Formula	Method	Remark	Result
monolayer ZrNCl on Pt(100)	r2SCAN+rVV10	-	energy per unit area to separate the interface into unrelaxed slabs 0.443 J/m^2; equilibrium interlayer distance d_eq 3.029 Å; work function Φ of the contact 5.812 eV; vacuum level (VL) shift due to the added sheet -0.759 eV
Co₂FeSi (110) [Fm3̄m]/AlP (110) [F4̄3m]	r2SCAN+rVV10	this method failed a lab check: work of separation	ideal work of separation (W_sep) 2.29 J/m^2
AlAs₀.₉₃₇₅P₀.₀₆₂₅–In₀.₄₃₇₅Al₀.₅₆₂₅P heterointerface, pseudomorphic on AlAs₀.₉₃₇₅P₀.₀₆₂₅(001)	HSE06 with spin–orbit coupling	-	valence band discontinuity ΔE_v (positive if higher in AlAs₀.₉₃₇₅P₀.₀₆₂₅) 0.220 eV; computed bandgap of AlAs₀.₉₃₇₅P₀.₀₆₂₅ 1.988 eV
a-Al₂O₃–largely disordered AlNi interface, interfacial oxygen 4.5 nm⁻²	r2SCAN	a learned potential made the glass	Φ_m,vac (separated metal slab) 4.716 eV
Pm-3m LiTl(100) on Pbca PdS2(001)	r2SCAN+rVV10	this method failed a lab check: work of separation	ideal work of separation (W_sep) 1.03 J/m^2
VB₂ (101̄2) [P6/mmm] contact to HgCdTe₂ (001) [P4̄m2] [zincblende (100)]	r2SCAN+rVV10 with HSE06 band edges	this method failed a lab check: a barrier's change between two metals on one substrate	n-type SBH -0.31 eV; p-type SBH 0.74 eV
a-ZrO₂–CrTa interface	r2SCAN	a learned potential made the glass; this method failed a lab check: effective work function on HfO₂	effective work function of the metal on the dielectric 3.971 eV
SrMnO₃ (111) [Pm3̄m]/Sr₃P₂O₈ (0001) [R3̄m]	r2SCAN+rVV10 with HSE06 band edges	-	valence band discontinuity ΔE_v (positive if higher in SrMnO₃) 0.68 eV; conduction band discontinuity ΔE_c (positive if higher in SrMnO₃) -4.91 eV